Calculated properties

r2SCAN predicts that PrPtAl (space group Pnma, no. 62) has a mean Pr on-site force constant of 109 N/m, a mean Pt on-site force constant of 95 N/m and a mean Al on-site force constant of 93 N/m.
r²SCAN+rVV10 gives Ag3VSe4 (space group P-43m, no. 215) a mean Ag on-site force constant of 78 N/m, a mean V on-site force constant of 234 N/m and a mean Se on-site force constant of 136 N/m.
r2SCAN predicts that dravite tourmaline NaMg3Al6Si6O18(BO3)3(OH)4 has a mean O on-site force constant of 381 N/m.
r2SCAN gives diaspore (AlO(OH)) (space group Pnma) a mean Al on-site force constant of 344 N/m, a mean O on-site force constant of 362 N/m and a mean H on-site force constant of 228 N/m.
r2SCAN gives Ho2CuGe4O12 (space group P-1) a mean Ho on-site force constant of 251 N/m, a mean Cu on-site force constant of 207 N/m, a mean Ge on-site force constant of 582 N/m and a mean O on-site force constant of 271 N/m.
r2SCAN gives SrMg2V2O8 (space group I41cd, no. 110) a mean Sr on-site force constant of 70 N/m, a mean Mg on-site force constant of 165 N/m, a mean V on-site force constant of 814 N/m and a mean O on-site force constant of 249 N/m.
r2SCAN predicts that Mg6Sn2Si (space group Immm, no. 71) has a mean Mg on-site force constant of 63 N/m, a mean Sn on-site force constant of 108 N/m and a mean Si on-site force constant of 97 N/m.
r²SCAN+rVV10 gives Ca2BrClF2 (space group P4mm) a mean Ca on-site force constant of 105 N/m, a mean Br on-site force constant of 62 N/m, a mean Cl on-site force constant of 58 N/m and a mean F on-site force constant of 97 N/m.
r²SCAN+rVV10 predicts that Cs2HgPdCl6 (space group I4/mmm, no. 139) has a mean Cs on-site force constant of 20 N/m, a mean Hg on-site force constant of 140 N/m, a mean Pd on-site force constant of 210 N/m and a mean Cl on-site force constant of 69 N/m.
r2SCAN predicts that KNaLaTaO5 (space group P4/nmm) has a mean K on-site force constant of 28 N/m, a mean Na on-site force constant of 71 N/m, a mean La on-site force constant of 195 N/m, a mean Ta on-site force constant of 686 N/m and a mean O on-site force constant of 196 N/m.
r²SCAN+U gives La2Co2O5 (space group Pnma) a mean La on-site force constant of 171 N/m, a mean Co on-site force constant of 195 N/m and a mean O on-site force constant of 140 N/m.
r2SCAN predicts that NiPt5 (space group Cmmm, no. 65) has a mean Ni on-site force constant of 101 N/m and a mean Pt on-site force constant of 186 N/m.